Sr3SbBO3 (P63/mmc), point defect Sb_O, in the growth environment that most promotes this defect by r²SCAN with HSE06 band edges → defect formation energy at the valence band maximum (q = +3) 1.34 eV, defect formation energy at the valence band maximum (q = +2) 1.54 eV, defect formation energy at the valence band maximum (q = +1) 2.18 eV, defect formation energy at the valence band maximum (q = 0) 3.95 eV, defect formation energy at the valence band maximum (q = -1) 5.86 eV
AgMgGaSe3 (Cm), point defect Sr_Ag by HSE06 → (0/+) level relative to the valence band maximum 1.27 eV, (0/+) level's depth below the conduction band minimum 0.03 eV
HfO2, point defect V_O (q = 0) (on the site with bonds of Hf 2.04, Hf 2.05, Hf 2.14 Å), monoclinic, charge state 0 by RPA+ on HSE06's orbitals (remark: this method missed its lab check) → formation energy relative to ½ O2(g) 6.94 eV
Si-I, (Ge_Si + Cu_i) complex by r2SCAN → (0/+) level relative to the valence band maximum 0.67 eV
YAg(CO3)2 (C2/c), (11-1) surface, ending in O over CO, O, Ag, O and YCO2, from the bulk band edges by r2SCAN → conduction band minimum below the vacuum level 4.63 eV
Sr3CuRhO6(001) surface (C2/c), Sr termination above O, from the bulk band edges by HSE06 → IP 4.47 eV
InSbO4 (P21/c), point defect Sb_i by DD-RSH-CAM (remark: further charges may be stable) → (3+/5+) level relative to the valence band maximum 2.34 eV, (3+/5+) level's depth below the conduction band minimum 1.68 eV, (2+/3+) level relative to the valence band maximum 3.81 eV, (2+/3+) level's depth below the conduction band minimum 0.21 eV, (+/2+) level relative to the valence band maximum 3.93 eV, (+/2+) level's depth below the conduction band minimum 0.10 eV
stibnite Sb2S3 (Pnma), F on S's site, site 4c at 0.38 0.25 0.56 by r²SCAN+rVV10 with HSE06 band edges (remark: further charges may be stable) → zero-phonon line for hole capture in charge state -1 1.27 eV, reorganization energy for hole capture by the q = -1 defect 0.74 eV, average phonon energy ⟨ħω⟩ for hole trapping at a defect of charge -1 14 meV, lower limit of the Huang-Rhys parameter for hole capture at q = -1 53.8, classical barrier for nonradiative hole capture in charge state -1 0.10 eV, luminescence band maximum for radiative capture of a hole by the defect with charge -1 0.53 eV
YCu7O12(211) surface (Im-3), O termination above 2 Cu (out of YCu3) and O, from the bulk band edges by r2SCAN → conduction band minimum below the vacuum level 6.14 eV
Na3NdSc2Te6 (C2/m), point defect V_Nd by r²SCAN+rVV10 with HSE06 band edges (remark: further charges may be stable; 4f levels left out) → (2-/+) level relative to the valence band maximum 0.50 eV, (2-/+) level's depth below the conduction band minimum 1.02 eV, (3-/2-) level relative to the valence band maximum 0.65 eV, (3-/2-) level's depth below the conduction band minimum 0.87 eV
MgCd3Se4 (P-43m), Li on Mg's site by DD-RSH-CAM (remark: further charges may be stable) → (-/+) level relative to the valence band maximum 0.65 eV, (-/+) level's depth below the conduction band minimum 1.99 eV
ZnAlON (Pmc21), point defect V_N by r²SCAN with HSE06 band edges (remark: further charges may be stable) → zero-phonon line energy E_ZPL for capture of an electron by the defect with charge +3 2.75 eV, reorganisation energy λ for electron capture by a centre of charge +3 1.13 eV, average vibrational quantum for electron capture by a centre of charge +3 38 meV, Huang–Rhys factor (lower bound) for electron capture in the +3 charge state 29.6, classical energy barrier to non-radiative electron capture by the defect in charge state +3 0.58 eV, photoluminescence peak energy for radiative recombination of a conduction-band electron with the defect in charge state +3 1.62 eV
tetragonal SrMoO4(112) surface, O termination above O, from the bulk band edges by r2SCAN → conduction band minimum below the vacuum level 3.40 eV
LiNb3O8(001) surface (P21/c), O termination above O, from the bulk band edges by r2SCAN → conduction band minimum below the vacuum level 5.39 eV
Sc3ZrO6 (P21/m), (001) surface, ending in O over ScO by r2SCAN → work function 3.14 eV
Ba2RuO2Se2(111) surface (C2/m), O termination above Se by r2SCAN → offset of occupied surface levels above the VB edge 0.15 eV, isotropic surface stress f (tensile positive) 0.6 N/m
FeSiB(001) surface (C2/m), Si termination above Fe by r2SCAN → work function 4.72 eV
BaGa4O7 (Pmn21), point defect Mg_Ga, 4b site (0.25, 0.19, 0.48), under growth conditions most favorable to the defect by r²SCAN with HSE06 band edges → defect formation energy at the valence band maximum (q = +3) 0.62 eV, defect formation energy at the valence band maximum (q = +2) 1.26 eV, defect formation energy at the valence band maximum (q = 0) 2.50 eV, defect formation energy at the valence band maximum (q = -1) 3.63 eV
FeSi-type RuSi(111) surface (P213), Si termination above 3 Ru, from the bulk band edges by r2SCAN → conduction band minimum below the vacuum level 4.78 eV
Ca3Mn2O6 (I4/mmm), (103) surface, ending in Ca over 2 O, from the bulk band edges by r²SCAN+U → conduction band minimum below the vacuum level 2.14 eV
BiMgVO5 (P21/c), (10-1) surface, ending in half a plane of O over half a plane of O, O, BiMg, O, V, 2 O, V, O, BiMg, O, 2 O, 2 O and O, from the bulk band edges by HSE06 → IP 7.65 eV
AgCd2InSe4 (I-42m), point defect V_In by r²SCAN+rVV10 with HSE06 band edges (remark: further charges may be stable) → zero-phonon line for hole capture in charge state -1 0.70 eV, reorganization energy for hole capture by the q = -1 defect 0.12 eV, luminescence band maximum for radiative capture of a hole by the defect with charge -1 0.58 eV, spectral width of the emission at T = 300 K (h⁺ capture, initial q = -1) 0.19 eV
Sc4SeS3 (Cmmm) by r2SCAN → closest Sc–S contact distance 2.52 Å, closest Sc–Se contact distance 2.76 Å
Mg4TiN4 (P-1), (001) surface, ending in half a plane of Mg over N, from the bulk band edges by r2SCAN → conduction band minimum below the vacuum level 2.03 eV
Mn2CoGe (Imm2), (001) surface, ending in MnCo over MnGe by r2SCAN → work function 4.03 eV
Mo5B2P(110) surface (I4/mcm), Mo2P2 termination above 2 Mo by r2SCAN → work function 3.94 eV
zinc-blende InP (F-43m), O on P's site next to Se on P's site by HSE06 (remark: the host may rearrange around O_P–Se_P(0)) → defect magnetic moment μ in the q = 0 state 0 μB
2H-WS2 (P63/mmc), (Mo_W + N_S) complex by HSE06 → defect magnetic moment μ in the q = 0 state 1 μB, defect magnetic moment μ in the q = -1 state 0 μB
Ag0.033Sr0.967O (Fm-3m), randomly substituted solid solution by HSE06 → calculated band gap 1.07 eV
Gd4MgRh(110) surface (F-43m), Mg termination above Rh, 5 Gd and Gd6Mg2Rh2 by r2SCAN → surface energy γ 1.09 J m-2
SnO2 (P42/mnm), Be hopping between interstitial positions, rutile, charge state +2 by HSE06 → migration barrier along [0 0 1] 0.78 eV
B0.367Ga0.633N (P63mc), randomly substituted solid solution by r2SCAN (remark: The cell didn't keep the structure that is given, since its atoms lie 0.28 Å (rms) from their sites, so its values are those of a distorted form) → ΔE_f -0.66 eV atom⁻¹